compound, space group, theory, remark, formation energy [eV/atom]
Hf3Zr6N, "Cmc21, orthorhombic", optB88-vdW, doubtful: it includes the strain energy of another functional's geometry, -0.5